Simulation summary

* monoclinic ordered In0.5Ga0.5Se (Pm): LDA (remark: doubtful: the gap is so narrow that the bands may be inverted) reciprocal of the direction-averaged inverse hole effective mass 0.085 mₑ
* trigonal Al2NbTi3C2 (P3m1), chlorine at the carbon position (next to 6 Ti), 1 out of 8: PBE energy of substitution 1.62 eV